Calculated properties

With LDA, we obtain for tetragonal rutile VO2 (-0.75% uniaxial strain along [110]) a theoretical energy gap of 0.00 eV. Measurements on unstrained VO2 (P21/c) find a band gap of 0.6 eV (298 K). With PBEsol, we obtain for CaNaP (F-43m) a cell volume per atom of 25.2 Å3/atom. With PBEsol, we obtain for Ag3Ge (Pm-3m) a density of states within about 0.4 eV of the Fermi energy of 0.312 states/eV per atom. With PBEsol, we obtain for Li7TaO6 (R3) (+1% biaxial strain in the (10-10) plane) a directional harmonic mean hole mass ⟨1/mh*⟩⁻¹ of 1.160 m0, an elastic strain energy of 0.814 meV/atom and an average in-plane stress (σxx + σyy)/2 (tensile > 0) of 1.854 GPa.